Relaxed structures from a DFT study of Ar at the Σ9 (114)[1-10] symmetric tilt grain boundary in bcc Mo

They can include metastable forms and reference structures, such as a clean host or a free molecule. Learned potentials proposed many of the starting structures, and made any amorphous part.

A periodic cell (1 Ar and 143 Mo atoms), relaxed in r2SCAN with the first 20 atoms held:
144
Lattice="8.9117 0 0 0 9.4523 0 0 0 27.2938" pbc="T T T"
Mo 1.114 3.699 0.082
Mo 5.57 3.699 0.082
Mo 3.342 8.425 0.082
Mo 7.798 8.425 0.082
Mo 1.114 1.07 0.304
Mo 5.57 1.07 0.304
Mo 3.342 5.796 0.304
Mo 7.798 5.796 0.304
Mo 3.342 3.192 1.466
Mo 7.798 3.192 1.466
Mo 1.114 7.918 1.466
Mo 5.57 7.918 1.466
Mo 3.342 0.528 25.355
Mo 7.798 0.528 25.355
Mo 1.114 5.255 25.355
Mo 5.57 5.255 25.355
Mo 3.342 3.078 26.033
Mo 7.798 3.078 26.033
Mo 1.114 7.804 26.033
Mo 5.57 7.804 26.033
Mo 3.344 0.624 2.084
Mo 7.799 0.624 2.081
Mo 1.115 5.348 2.089
Mo 5.571 5.349 2.085
Mo 1.117 2.657 2.852
Mo 5.572 2.659 2.855
Mo 3.344 7.384 2.857
Mo 7.8 7.384 2.855
Mo 1.117 0.057 3.551
Mo 5.573 0.058 3.553
Mo 3.345 4.784 3.552
Mo 7.801 4.782 3.553
Mo 3.345 2.126 4.343
Mo 7.801 2.127 4.34
Mo 1.118 6.851 4.338
Mo 5.573 6.852 4.34
Mo 1.118 4.249 5.045
Mo 5.574 4.248 5.044
Mo 3.345 8.975 5.041
Mo 7.802 8.976 5.038
Mo 1.118 1.623 5.796
Mo 5.574 1.619 5.799
Mo 3.345 6.344 5.805
Mo 7.804 6.34 5.801
Mo 3.351 3.728 6.518
Mo 7.8 3.725 6.52
Mo 1.119 8.454 6.517
Mo 5.574 8.451 6.515
Mo 3.351 1.086 7.306
Mo 7.8 1.089 7.3
Mo 1.12 5.799 7.304
Mo 5.574 5.812 7.303
Mo 1.123 3.191 8.021
Mo 5.574 3.197 8.021
Mo 3.348 7.924 8.011
Mo 7.8 7.921 8
Mo 1.123 0.578 8.733
Mo 5.567 0.578 8.756
Mo 3.344 5.297 8.777
Mo 7.81 5.288 8.767
Mo 3.34 2.69 9.481
Mo 7.821 2.679 9.495
Mo 1.119 7.407 9.469
Mo 5.579 7.394 9.47
Mo 7.796 0.035 10.241
Mo 5.579 4.734 10.245
Mo 3.358 0.04 10.266
Mo 1.125 4.751 10.285
Mo 1.134 2.17 11.022
Mo 5.579 2.159 10.995
Mo 3.356 6.89 10.999
Mo 7.79 6.85 10.962
Mo 1.002 8.945 11.51
Mo 5.636 8.932 11.647
Mo 3.364 4.192 11.729
Mo 7.816 4.151 11.715
Mo 1.088 6.32 12.35
Mo 5.614 6.281 12.348
Mo 7.911 1.637 12.424
Mo 3.377 1.72 12.374
Mo 5.63 1.092 13.737
Mo 7.836 5.724 13.732
Mo 3.28 5.785 13.735
Mo 4.195 8.313 13.731
Mo 1.153 3.596 13.788
Mo 7.488 8.348 13.809
Ar 1.858 9.283 13.757
Mo 5.55 3.737 13.998
Mo 7.896 1.545 15.075
Mo 3.349 1.622 15.141
Mo 5.594 6.235 15.134
Mo 1.082 6.253 15.148
Mo 3.353 4.115 15.735
Mo 7.798 4.082 15.746
Mo 5.613 8.876 15.838
Mo 0.987 8.859 15.979
Mo 1.117 2.09 16.485
Mo 5.563 2.075 16.504
Mo 3.341 6.825 16.491
Mo 7.774 6.779 16.53
Mo 1.113 4.676 17.209
Mo 5.566 4.658 17.23
Mo 3.345 9.409 17.243
Mo 7.781 9.405 17.252
Mo 3.327 2.608 18.017
Mo 7.808 2.599 17.999
Mo 1.104 7.322 18.032
Mo 5.567 7.309 18.031
Mo 5.557 0.492 18.743
Mo 3.33 5.209 18.705
Mo 7.8 5.198 18.716
Mo 1.111 0.491 18.764
Mo 1.114 3.099 19.471
Mo 5.564 3.106 19.468
Mo 3.338 7.832 19.478
Mo 7.79 7.827 19.488
Mo 3.342 0.997 20.193
Mo 7.79 0.997 20.194
Mo 1.112 5.71 20.194
Mo 5.565 5.72 20.19
Mo 3.344 3.637 20.982
Mo 7.792 3.635 20.978
Mo 1.112 8.36 20.986
Mo 5.565 8.36 20.988
Mo 1.111 1.529 21.7
Mo 5.567 1.525 21.697
Mo 3.339 6.246 21.687
Mo 7.795 6.245 21.69
Mo 1.111 4.146 22.435
Mo 5.568 4.144 22.435
Mo 3.339 8.871 22.44
Mo 7.796 8.871 22.442
Mo 3.339 2.024 23.155
Mo 7.796 2.026 23.157
Mo 1.113 6.748 23.16
Mo 5.568 6.749 23.158
Mo 3.34 4.682 23.945
Mo 7.798 4.682 23.944
Mo 1.113 9.409 23.945
Mo 5.57 9.409 23.943
Mo 1.114 2.557 24.659
Mo 5.569 2.56 24.658
Mo 3.342 7.284 24.653
Mo 7.798 7.283 24.655

A slab (1 Ar and 144 Mo atoms), relaxed in r2SCAN with the first 20 atoms held:
145
Lattice="8.9117 0 0 0 9.4523 0 0 0 38.85" pbc="T T F"
Mo 3.34 0.533 18.124
Mo 7.796 0.533 18.124
Mo 1.112 5.259 18.124
Mo 5.568 5.259 18.124
Mo 3.34 3.082 18.81
Mo 7.796 3.082 18.81
Mo 1.112 7.808 18.81
Mo 5.568 7.808 18.81
Mo 1.112 3.729 20.151
Mo 5.568 3.729 20.151
Mo 3.34 8.455 20.151
Mo 7.796 8.455 20.151
Mo 1.112 1.107 20.379
Mo 5.568 1.107 20.379
Mo 3.34 5.833 20.379
Mo 7.796 5.833 20.379
Mo 3.34 3.213 21.536
Mo 7.796 3.213 21.536
Mo 1.112 7.939 21.536
Mo 5.568 7.939 21.536
Mo 1.111 1.05 6.496
Mo 5.567 1.05 6.496
Mo 3.339 5.777 6.496
Mo 7.795 5.777 6.496
Mo 1.11 3.509 7.136
Mo 5.566 3.509 7.136
Mo 3.338 8.235 7.136
Mo 7.794 8.235 7.136
Mo 3.338 1.496 7.759
Mo 7.794 1.496 7.759
Mo 1.11 6.222 7.759
Mo 5.566 6.222 7.759
Mo 3.339 4.137 8.454
Mo 7.795 4.137 8.454
Mo 1.111 8.863 8.454
Mo 5.567 8.863 8.454
Mo 1.111 2.076 9.287
Mo 5.567 2.076 9.287
Mo 3.339 6.802 9.287
Mo 7.795 6.802 9.287
Mo 1.11 4.683 10.005
Mo 5.566 4.683 10.005
Mo 3.338 9.409 10.005
Mo 7.794 9.409 10.005
Mo 3.339 2.57 10.749
Mo 7.795 2.57 10.749
Mo 1.111 7.296 10.749
Mo 5.567 7.296 10.749
Mo 1.111 0.456 11.473
Mo 5.567 0.456 11.473
Mo 3.339 5.182 11.473
Mo 7.795 5.182 11.473
Mo 1.111 3.089 12.248
Mo 5.567 3.089 12.248
Mo 3.339 7.815 12.248
Mo 7.795 7.815 12.248
Mo 3.339 0.991 12.961
Mo 7.795 0.991 12.961
Mo 1.111 5.717 12.961
Mo 5.567 5.717 12.961
Mo 3.339 3.628 13.724
Mo 7.795 3.628 13.724
Mo 1.111 8.354 13.724
Mo 5.567 8.354 13.724
Mo 1.112 1.517 14.447
Mo 5.567 1.517 14.447
Mo 3.34 6.243 14.447
Mo 7.795 6.243 14.447
Mo 1.112 4.141 15.204
Mo 5.568 4.141 15.204
Mo 3.34 8.867 15.204
Mo 7.796 8.867 15.204
Mo 3.341 2.019 15.926
Mo 7.796 2.019 15.926
Mo 1.113 6.746 15.926
Mo 5.569 6.746 15.926
Mo 3.341 4.676 16.703
Mo 7.797 4.676 16.703
Mo 1.113 9.402 16.703
Mo 5.569 9.402 16.703
Mo 1.113 2.557 17.424
Mo 5.569 2.557 17.424
Mo 3.341 7.283 17.424
Mo 7.797 7.283 17.424
Mo 3.34 0.647 22.167
Mo 7.796 0.647 22.167
Mo 1.112 5.373 22.167
Mo 5.568 5.373 22.167
Mo 1.113 2.684 22.931
Mo 5.569 2.684 22.932
Mo 3.341 7.41 22.932
Mo 7.797 7.41 22.932
Mo 1.112 0.083 23.63
Mo 5.568 0.083 23.63
Mo 3.34 4.809 23.63
Mo 7.796 4.809 23.63
Mo 3.339 2.154 24.423
Mo 7.795 2.154 24.423
Mo 1.111 6.88 24.424
Mo 5.567 6.88 24.424
Mo 1.111 4.277 25.135
Mo 5.567 4.277 25.135
Mo 3.339 9.003 25.135
Mo 7.795 9.003 25.135
Mo 1.11 1.645 25.884
Mo 5.566 1.645 25.885
Mo 3.338 6.372 25.885
Mo 7.794 6.372 25.885
Mo 3.338 3.755 26.597
Mo 7.794 3.755 26.597
Mo 1.111 8.481 26.595
Mo 5.566 8.481 26.596
Mo 3.338 1.112 27.387
Mo 7.794 1.112 27.386
Mo 1.11 5.838 27.388
Mo 5.566 5.838 27.388
Mo 1.109 3.229 28.105
Mo 5.565 3.228 28.104
Mo 3.338 7.954 28.105
Mo 7.793 7.954 28.105
Mo 1.109 0.616 28.846
Mo 5.564 0.616 28.846
Mo 3.335 5.342 28.848
Mo 7.794 5.342 28.848
Mo 3.336 2.734 29.562
Mo 7.795 2.734 29.562
Mo 1.11 7.459 29.56
Mo 5.566 7.46 29.56
Mo 3.337 0.068 30.4
Mo 7.793 0.068 30.4
Mo 1.11 4.795 30.406
Mo 5.565 4.795 30.4
Mo 1.109 2.152 31.094
Mo 5.565 2.152 31.092
Mo 3.333 6.881 31.096
Mo 7.797 6.881 31.096
Mo 3.339 4.166 31.71
Mo 7.789 4.166 31.71
Mo 1.108 8.896 31.715
Mo 5.564 8.894 31.713
Mo 3.337 1.707 32.354
Mo 7.793 1.707 32.354
Mo 5.565 6.439 32.353
Mo 1.109 6.457 32.376
Ar 1.108 5.943 35.242

A slab (1 Ar and 143 Mo atoms), relaxed in r2SCAN with the first 20 atoms held:
144
Lattice="8.9117 0 0 0 9.4523 0 0 0 38.85" pbc="T T F"
Mo 3.34 0.533 18.124
Mo 7.796 0.533 18.124
Mo 1.112 5.259 18.124
Mo 5.568 5.259 18.124
Mo 3.34 3.082 18.81
Mo 7.796 3.082 18.81
Mo 1.112 7.808 18.81
Mo 5.568 7.808 18.81
Mo 1.112 3.729 20.151
Mo 5.568 3.729 20.151
Mo 3.34 8.455 20.151
Mo 7.796 8.455 20.151
Mo 1.112 1.107 20.379
Mo 5.568 1.107 20.379
Mo 3.34 5.833 20.379
Mo 7.796 5.833 20.379
Mo 3.34 3.213 21.536
Mo 7.796 3.213 21.536
Mo 1.112 7.939 21.536
Mo 5.568 7.939 21.536
Ar 8.007 5.041 3.743
Mo 5.567 0.991 6.519
Mo 3.35 5.796 6.532
Mo 7.797 5.803 6.513
Mo 1.109 0.714 6.557
Mo 3.307 8.256 7.132
Mo 7.829 8.253 7.131
Mo 5.565 3.44 7.159
Mo 5.568 6.223 7.746
Mo 3.296 1.463 7.802
Mo 7.838 1.462 7.802
Mo 1.108 6.224 7.791
Mo 3.349 4.164 8.476
Mo 7.786 4.164 8.472
Mo 1.111 8.813 8.522
Mo 5.567 8.863 8.463
Mo 1.111 2.099 9.219
Mo 5.568 2.06 9.273
Mo 3.339 6.787 9.312
Mo 7.794 6.786 9.312
Mo 1.11 4.657 9.971
Mo 5.568 4.672 9.963
Mo 3.345 9.417 10.008
Mo 7.788 9.417 10.009
Mo 5.567 7.295 10.75
Mo 3.335 2.579 10.752
Mo 7.799 2.579 10.752
Mo 1.112 7.285 10.777
Mo 1.111 0.467 11.466
Mo 5.567 0.457 11.487
Mo 3.337 5.179 11.48
Mo 7.798 5.18 11.481
Mo 1.111 3.088 12.242
Mo 5.568 3.087 12.233
Mo 3.336 7.818 12.263
Mo 7.798 7.818 12.264
Mo 1.111 5.712 12.949
Mo 5.567 5.71 12.944
Mo 3.339 0.995 12.958
Mo 7.795 0.995 12.959
Mo 3.337 3.63 13.727
Mo 7.798 3.63 13.728
Mo 1.111 8.352 13.734
Mo 5.567 8.356 13.724
Mo 1.112 1.515 14.441
Mo 5.567 1.518 14.45
Mo 3.343 6.243 14.451
Mo 7.792 6.243 14.451
Mo 1.112 4.14 15.204
Mo 5.568 4.136 15.202
Mo 3.34 8.869 15.21
Mo 7.795 8.87 15.209
Mo 3.339 2.018 15.927
Mo 7.797 2.018 15.927
Mo 1.112 6.745 15.919
Mo 5.569 6.743 15.921
Mo 3.341 4.677 16.706
Mo 7.796 4.677 16.706
Mo 1.113 9.402 16.706
Mo 5.568 9.4 16.702
Mo 1.113 2.556 17.421
Mo 5.569 2.556 17.426
Mo 3.34 7.282 17.427
Mo 7.797 7.282 17.426
Mo 3.34 0.647 22.167
Mo 7.796 0.647 22.167
Mo 1.112 5.373 22.167
Mo 5.568 5.373 22.167
Mo 1.113 2.684 22.931
Mo 5.569 2.684 22.931
Mo 3.341 7.41 22.932
Mo 7.797 7.41 22.932
Mo 1.113 0.084 23.63
Mo 5.568 0.084 23.63
Mo 3.34 4.81 23.63
Mo 7.796 4.81 23.63
Mo 3.339 2.155 24.423
Mo 7.795 2.155 24.423
Mo 1.111 6.881 24.423
Mo 5.567 6.881 24.423
Mo 1.111 4.278 25.135
Mo 5.567 4.278 25.135
Mo 3.339 9.004 25.135
Mo 7.795 9.005 25.135
Mo 1.111 1.647 25.885
Mo 5.567 1.647 25.885
Mo 3.339 6.373 25.885
Mo 7.795 6.373 25.885
Mo 3.339 3.756 26.596
Mo 7.795 3.756 26.596
Mo 1.111 8.483 26.596
Mo 5.567 8.483 26.596
Mo 3.338 1.114 27.388
Mo 7.794 1.114 27.388
Mo 1.111 5.84 27.388
Mo 5.566 5.84 27.388
Mo 1.11 3.23 28.105
Mo 5.566 3.23 28.105
Mo 3.338 7.956 28.105
Mo 7.794 7.956 28.105
Mo 1.109 0.617 28.847
Mo 5.565 0.617 28.847
Mo 3.337 5.343 28.848
Mo 7.793 5.343 28.848
Mo 3.338 2.736 29.561
Mo 7.794 2.736 29.561
Mo 1.111 7.462 29.562
Mo 5.566 7.462 29.562
Mo 3.338 0.07 30.401
Mo 7.794 0.07 30.401
Mo 1.11 4.796 30.401
Mo 5.566 4.796 30.401
Mo 1.11 2.155 31.094
Mo 5.566 2.155 31.094
Mo 3.338 6.881 31.094
Mo 7.794 6.881 31.094
Mo 3.337 4.173 31.713
Mo 7.793 4.173 31.713
Mo 1.109 8.899 31.713
Mo 5.565 8.899 31.713
Mo 3.338 1.714 32.356
Mo 7.794 1.714 32.356
Mo 1.11 6.44 32.356
Mo 5.566 6.44 32.356

A slab (1 Ar and 144 Mo atoms), relaxed in r2SCAN with the first 20 atoms held:
145
Lattice="8.9117 0 0 0 9.4523 0 0 0 38.85" pbc="T T F"
Mo 3.34 0.533 18.124
Mo 7.796 0.533 18.124
Mo 1.112 5.259 18.124
Mo 5.568 5.259 18.124
Mo 3.34 3.082 18.81
Mo 7.796 3.082 18.81
Mo 1.112 7.808 18.81
Mo 5.568 7.808 18.81
Mo 1.112 3.729 20.151
Mo 5.568 3.729 20.151
Mo 3.34 8.455 20.151
Mo 7.796 8.455 20.151
Mo 1.112 1.107 20.379
Mo 5.568 1.107 20.379
Mo 3.34 5.833 20.379
Mo 7.796 5.833 20.379
Mo 3.34 3.213 21.536
Mo 7.796 3.213 21.536
Mo 1.112 7.939 21.536
Mo 5.568 7.939 21.536
Ar 7.835 5.311 3.607
Mo 1.113 1.045 6.499
Mo 5.569 1.045 6.499
Mo 3.342 5.78 6.499
Mo 7.798 5.8 6.475
Mo 1.113 3.505 7.139
Mo 5.565 3.505 7.138
Mo 3.34 8.234 7.136
Mo 7.795 8.235 7.134
Mo 3.34 1.495 7.76
Mo 7.795 1.496 7.758
Mo 1.107 6.225 7.756
Mo 5.571 6.225 7.756
Mo 7.797 4.138 8.448
Mo 3.341 4.139 8.454
Mo 1.113 8.864 8.456
Mo 5.568 8.864 8.456
Mo 1.111 2.077 9.285
Mo 5.569 2.077 9.285
Mo 3.34 6.803 9.288
Mo 7.796 6.801 9.288
Mo 1.11 4.684 10.004
Mo 5.569 4.684 10.004
Mo 3.339 9.411 10.006
Mo 7.795 9.41 10.006
Mo 3.34 2.571 10.75
Mo 7.796 2.571 10.749
Mo 1.112 7.296 10.749
Mo 5.568 7.296 10.749
Mo 1.112 0.456 11.475
Mo 5.568 0.456 11.475
Mo 3.34 5.182 11.473
Mo 7.796 5.182 11.473
Mo 1.112 3.09 12.247
Mo 5.568 3.09 12.247
Mo 3.34 7.816 12.248
Mo 7.796 7.816 12.249
Mo 3.34 0.991 12.961
Mo 7.796 0.991 12.961
Mo 1.112 5.717 12.961
Mo 5.567 5.717 12.961
Mo 3.34 3.629 13.724
Mo 7.796 3.629 13.723
Mo 1.112 8.355 13.724
Mo 5.568 8.355 13.724
Mo 1.112 1.517 14.448
Mo 5.568 1.517 14.448
Mo 3.34 6.243 14.447
Mo 7.796 6.243 14.447
Mo 1.113 4.141 15.204
Mo 5.569 4.141 15.204
Mo 3.341 8.868 15.204
Mo 7.797 8.868 15.204
Mo 3.341 2.02 15.926
Mo 7.797 2.02 15.926
Mo 1.113 6.746 15.926
Mo 5.569 6.746 15.926
Mo 3.341 4.676 16.703
Mo 7.797 4.676 16.703
Mo 1.113 9.402 16.703
Mo 5.569 9.403 16.703
Mo 1.114 2.557 17.424
Mo 5.569 2.557 17.424
Mo 3.341 7.283 17.424
Mo 7.797 7.283 17.424
Mo 3.34 0.647 22.167
Mo 7.796 0.647 22.167
Mo 1.112 5.373 22.167
Mo 5.568 5.373 22.167
Mo 1.113 2.684 22.932
Mo 5.569 2.684 22.932
Mo 3.341 7.41 22.932
Mo 7.797 7.41 22.932
Mo 1.113 0.084 23.63
Mo 5.569 0.084 23.63
Mo 3.341 4.81 23.63
Mo 7.796 4.81 23.63
Mo 3.339 2.155 24.423
Mo 7.795 2.155 24.423
Mo 1.111 6.881 24.424
Mo 5.567 6.881 24.424
Mo 1.111 4.278 25.135
Mo 5.567 4.278 25.135
Mo 3.339 9.004 25.135
Mo 7.795 9.004 25.135
Mo 1.111 1.647 25.885
Mo 5.567 1.647 25.885
Mo 3.339 6.373 25.885
Mo 7.795 6.373 25.885
Mo 3.339 3.756 26.596
Mo 7.795 3.756 26.596
Mo 1.111 8.482 26.596
Mo 5.567 8.482 26.596
Mo 3.339 1.114 27.388
Mo 7.795 1.114 27.388
Mo 1.111 5.84 27.388
Mo 5.567 5.84 27.388
Mo 1.11 3.23 28.105
Mo 5.566 3.23 28.105
Mo 3.338 7.956 28.105
Mo 7.794 7.956 28.105
Mo 1.11 0.617 28.847
Mo 5.565 0.617 28.847
Mo 3.337 5.343 28.847
Mo 7.793 5.343 28.847
Mo 3.339 2.736 29.561
Mo 7.795 2.736 29.561
Mo 1.111 7.462 29.561
Mo 5.567 7.462 29.561
Mo 3.339 0.07 30.401
Mo 7.794 0.07 30.401
Mo 1.111 4.796 30.401
Mo 5.566 4.796 30.401
Mo 1.11 2.155 31.093
Mo 5.566 2.155 31.093
Mo 3.338 6.881 31.093
Mo 7.794 6.881 31.093
Mo 3.337 4.173 31.713
Mo 7.793 4.173 31.713
Mo 1.109 8.899 31.713
Mo 5.565 8.899 31.713
Mo 3.338 1.714 32.356
Mo 7.794 1.714 32.356
Mo 1.11 6.441 32.356
Mo 5.566 6.441 32.356

A slab (1 Ar and 144 Mo atoms), relaxed in r2SCAN with the first 20 atoms held:
145
Lattice="8.9117 0 0 0 9.4523 0 0 0 38.85" pbc="T T F"
Mo 3.34 0.533 18.124
Mo 7.796 0.533 18.124
Mo 1.112 5.259 18.124
Mo 5.568 5.259 18.124
Mo 3.34 3.082 18.81
Mo 7.796 3.082 18.81
Mo 1.112 7.808 18.81
Mo 5.568 7.808 18.81
Mo 1.112 3.729 20.151
Mo 5.568 3.729 20.151
Mo 3.34 8.455 20.151
Mo 7.796 8.455 20.151
Mo 1.112 1.107 20.379
Mo 5.568 1.107 20.379
Mo 3.34 5.833 20.379
Mo 7.796 5.833 20.379
Mo 3.34 3.213 21.536
Mo 7.796 3.213 21.536
Mo 1.112 7.939 21.536
Mo 5.568 7.939 21.536
Ar 3.353 5.336 3.601
Mo 1.112 1.044 6.499
Mo 5.567 1.044 6.499
Mo 3.341 5.8 6.475
Mo 7.796 5.779 6.499
Mo 1.109 3.504 7.138
Mo 5.568 3.504 7.139
Mo 3.338 8.235 7.134
Mo 7.794 8.233 7.136
Mo 3.338 1.495 7.758
Mo 7.794 1.495 7.76
Mo 1.114 6.224 7.756
Mo 5.562 6.224 7.756
Mo 3.34 4.137 8.448
Mo 7.796 4.138 8.454
Mo 1.111 8.863 8.456
Mo 5.568 8.863 8.456
Mo 1.112 2.076 9.285
Mo 5.566 2.076 9.285
Mo 3.339 6.8 9.289
Mo 7.795 6.802 9.288
Mo 1.112 4.683 10.004
Mo 5.565 4.683 10.004
Mo 3.338 9.409 10.006
Mo 7.794 9.41 10.006
Mo 3.339 2.571 10.749
Mo 7.795 2.571 10.75
Mo 1.111 7.296 10.749
Mo 5.567 7.296 10.749
Mo 1.111 0.456 11.475
Mo 5.567 0.456 11.475
Mo 3.339 5.181 11.473
Mo 7.795 5.181 11.473
Mo 1.112 3.089 12.247
Mo 5.568 3.089 12.247
Mo 3.34 7.815 12.249
Mo 7.795 7.815 12.248
Mo 3.339 0.99 12.962
Mo 7.795 0.99 12.961
Mo 1.111 5.717 12.961
Mo 5.567 5.717 12.961
Mo 3.34 3.628 13.723
Mo 7.795 3.628 13.724
Mo 1.112 8.354 13.724
Mo 5.567 8.354 13.724
Mo 1.112 1.517 14.448
Mo 5.568 1.517 14.448
Mo 3.34 6.243 14.447
Mo 7.796 6.243 14.447
Mo 1.113 4.141 15.204
Mo 5.568 4.141 15.204
Mo 3.34 8.867 15.204
Mo 7.796 8.867 15.204
Mo 3.341 2.019 15.926
Mo 7.797 2.019 15.926
Mo 1.113 6.745 15.926
Mo 5.569 6.745 15.926
Mo 3.341 4.676 16.703
Mo 7.797 4.676 16.703
Mo 1.113 9.402 16.703
Mo 5.569 9.402 16.703
Mo 1.113 2.556 17.424
Mo 5.569 2.556 17.424
Mo 3.341 7.283 17.424
Mo 7.797 7.282 17.424
Mo 3.34 0.647 22.167
Mo 7.796 0.647 22.167
Mo 1.112 5.373 22.167
Mo 5.568 5.373 22.167
Mo 1.113 2.684 22.932
Mo 5.569 2.684 22.932
Mo 3.341 7.41 22.932
Mo 7.797 7.41 22.932
Mo 1.113 0.084 23.63
Mo 5.569 0.084 23.63
Mo 3.341 4.81 23.63
Mo 7.796 4.81 23.63
Mo 3.339 2.155 24.423
Mo 7.795 2.155 24.423
Mo 1.111 6.881 24.424
Mo 5.567 6.881 24.424
Mo 1.111 4.278 25.135
Mo 5.567 4.278 25.135
Mo 3.339 9.004 25.135
Mo 7.795 9.004 25.135
Mo 1.111 1.647 25.885
Mo 5.567 1.647 25.885
Mo 3.339 6.373 25.885
Mo 7.795 6.373 25.885
Mo 3.339 3.756 26.596
Mo 7.795 3.756 26.596
Mo 1.111 8.482 26.596
Mo 5.567 8.482 26.596
Mo 3.339 1.114 27.388
Mo 7.795 1.114 27.388
Mo 1.111 5.84 27.388
Mo 5.567 5.84 27.388
Mo 1.11 3.23 28.105
Mo 5.566 3.23 28.105
Mo 3.338 7.956 28.105
Mo 7.794 7.956 28.105
Mo 1.109 0.617 28.847
Mo 5.565 0.617 28.847
Mo 3.337 5.343 28.847
Mo 7.793 5.343 28.847
Mo 3.339 2.736 29.561
Mo 7.795 2.736 29.561
Mo 1.111 7.462 29.561
Mo 5.567 7.462 29.561
Mo 3.338 0.07 30.401
Mo 7.794 0.07 30.401
Mo 1.111 4.796 30.401
Mo 5.566 4.796 30.401
Mo 1.11 2.155 31.094
Mo 5.566 2.155 31.094
Mo 3.338 6.881 31.093
Mo 7.794 6.881 31.093
Mo 3.337 4.173 31.713
Mo 7.793 4.173 31.713
Mo 1.109 8.899 31.713
Mo 5.565 8.899 31.713
Mo 3.338 1.714 32.356
Mo 7.794 1.714 32.356
Mo 1.11 6.441 32.356
Mo 5.566 6.441 32.356

A slab (1 Ar and 144 Mo atoms), relaxed in r2SCAN with the first 20 atoms held:
145
Lattice="8.9117 0 0 0 9.4523 0 0 0 38.85" pbc="T T F"
Mo 3.34 0.533 18.124
Mo 7.796 0.533 18.124
Mo 1.112 5.259 18.124
Mo 5.568 5.259 18.124
Mo 3.34 3.082 18.81
Mo 7.796 3.082 18.81
Mo 1.112 7.808 18.81
Mo 5.568 7.808 18.81
Mo 1.112 3.729 20.151
Mo 5.568 3.729 20.151
Mo 3.34 8.455 20.151
Mo 7.796 8.455 20.151
Mo 1.112 1.107 20.379
Mo 5.568 1.107 20.379
Mo 3.34 5.833 20.379
Mo 7.796 5.833 20.379
Mo 3.34 3.213 21.536
Mo 7.796 3.213 21.536
Mo 1.112 7.939 21.536
Mo 5.568 7.939 21.536
Ar 1.115 0.573 3.606
Mo 1.112 1.071 6.475
Mo 5.568 1.052 6.499
Mo 3.339 5.769 6.499
Mo 7.796 5.768 6.499
Mo 1.11 3.508 7.134
Mo 5.566 3.506 7.136
Mo 3.34 8.229 7.139
Mo 7.792 8.229 7.139
Mo 3.334 1.497 7.755
Mo 7.798 1.497 7.755
Mo 1.11 6.22 7.759
Mo 5.566 6.22 7.76
Mo 1.112 8.863 8.448
Mo 3.34 4.136 8.456
Mo 7.795 4.136 8.456
Mo 5.567 8.863 8.454
Mo 1.111 2.073 9.288
Mo 5.567 2.075 9.289
Mo 3.338 6.801 9.286
Mo 7.796 6.801 9.286
Mo 1.11 4.683 10.006
Mo 5.566 4.683 10.006
Mo 3.337 9.409 10.004
Mo 7.795 9.409 10.004
Mo 3.339 2.569 10.749
Mo 7.795 2.569 10.749
Mo 1.111 7.296 10.749
Mo 5.567 7.296 10.75
Mo 1.111 0.455 11.473
Mo 5.567 0.455 11.473
Mo 3.339 5.181 11.475
Mo 7.795 5.181 11.475
Mo 1.111 3.088 12.249
Mo 5.567 3.088 12.248
Mo 3.34 7.815 12.247
Mo 7.795 7.815 12.247
Mo 3.339 0.99 12.961
Mo 7.795 0.99 12.961
Mo 1.111 5.716 12.962
Mo 5.567 5.716 12.961
Mo 3.34 3.628 13.724
Mo 7.795 3.628 13.724
Mo 1.111 8.354 13.723
Mo 5.567 8.354 13.724
Mo 1.112 1.516 14.447
Mo 5.568 1.516 14.447
Mo 3.34 6.243 14.448
Mo 7.795 6.243 14.448
Mo 1.112 4.141 15.204
Mo 5.568 4.141 15.204
Mo 3.34 8.867 15.204
Mo 7.796 8.867 15.204
Mo 3.341 2.019 15.926
Mo 7.797 2.019 15.926
Mo 1.113 6.745 15.926
Mo 5.569 6.746 15.926
Mo 3.341 4.676 16.703
Mo 7.797 4.676 16.703
Mo 1.113 9.402 16.703
Mo 5.569 9.402 16.703
Mo 1.113 2.556 17.424
Mo 5.569 2.556 17.424
Mo 3.341 7.282 17.424
Mo 7.797 7.282 17.424
Mo 3.34 0.647 22.167
Mo 7.796 0.647 22.167
Mo 1.112 5.373 22.167
Mo 5.568 5.373 22.167
Mo 1.113 2.684 22.932
Mo 5.569 2.684 22.932
Mo 3.341 7.41 22.932
Mo 7.797 7.41 22.932
Mo 1.113 0.084 23.63
Mo 5.569 0.084 23.63
Mo 3.341 4.81 23.63
Mo 7.796 4.81 23.63
Mo 3.339 2.155 24.423
Mo 7.795 2.155 24.423
Mo 1.111 6.881 24.423
Mo 5.567 6.881 24.424
Mo 1.111 4.278 25.135
Mo 5.567 4.278 25.135
Mo 3.34 9.004 25.135
Mo 7.795 9.004 25.135
Mo 1.111 1.647 25.885
Mo 5.567 1.647 25.885
Mo 3.339 6.373 25.885
Mo 7.795 6.373 25.885
Mo 3.339 3.756 26.596
Mo 7.795 3.756 26.596
Mo 1.111 8.482 26.596
Mo 5.567 8.482 26.596
Mo 3.339 1.114 27.388
Mo 7.795 1.114 27.388
Mo 1.111 5.84 27.388
Mo 5.567 5.84 27.388
Mo 1.111 3.23 28.105
Mo 5.566 3.23 28.105
Mo 3.338 7.956 28.105
Mo 7.794 7.956 28.105
Mo 1.11 0.617 28.847
Mo 5.566 0.617 28.847
Mo 3.338 5.343 28.847
Mo 7.793 5.343 28.847
Mo 3.339 2.736 29.561
Mo 7.795 2.736 29.561
Mo 1.111 7.462 29.562
Mo 5.567 7.462 29.562
Mo 3.339 0.07 30.401
Mo 7.795 0.07 30.401
Mo 1.111 4.796 30.401
Mo 5.567 4.796 30.401
Mo 1.111 2.155 31.094
Mo 5.566 2.155 31.094
Mo 3.338 6.881 31.094
Mo 7.794 6.881 31.094
Mo 3.337 4.173 31.713
Mo 7.793 4.173 31.713
Mo 1.11 8.899 31.713
Mo 5.565 8.899 31.713
Mo 3.339 1.714 32.356
Mo 7.794 1.714 32.356
Mo 1.111 6.44 32.356
Mo 5.566 6.44 32.356
